First-principles data

r2SCAN+U predicts that SrCoTi2O6 (Pmn21) has an enthalpy of formation of -2.9 eV atom⁻¹.
optB86b-vdW predicts that NaBi3S4 (C2/m) has an enthalpy of formation of -0.5 eV atom⁻¹.
r²SCAN gives NaC6 (P2/m, monoclinic) an enthalpy of formation of 0.0 eV atom⁻¹.
r²SCAN gives Hg3Th (P63/mmc, hexagonal) an enthalpy of formation of -0.3 eV atom⁻¹.
r²SCAN gives Y2NaSeS2 (P63/mmc, hexagonal) an enthalpy of formation of -2.1 eV atom⁻¹.
r2SCAN+rVV10 gives IrRhSe3 (P21/c, monoclinic) an enthalpy of formation of -0.4 eV atom⁻¹.
r²SCAN predicts that Zn2MgLu (Fm-3m, cubic) has an enthalpy of formation of -0.3 eV atom⁻¹.
r2SCAN+rVV10 predicts that ScIrSe3 (Pna21) has an enthalpy of formation of -1.0 eV atom⁻¹.